Simulation summary

Within transition-state theory on rev-vdW-DF2//r²SCAN+rVV10, the reaction CH3* + H* → CH4(g) (recombinative desorption) at two neighbouring rebonded atoms at a step's foot (Si-CH3 and Si-H) on Si(001)-(2×1) with SB steps having rebonded edges and H passivation away from the reaction site (4.73 nm² cell) (remark: r2SCAN+rVV10 missed its lab check on barriers; a state with two lone dangling bonds may have a lower, spin-polarized form) is found to have a log10 of the rate constant in s⁻¹ at 400 °C of -7.6, a log10 of the rate constant in s⁻¹ at 600 °C of -2.8, a log10 of the rate constant in s⁻¹ at 800 °C of 0.2 and a log10 of the rate constant in s⁻¹ at 1000 °C of 2.3.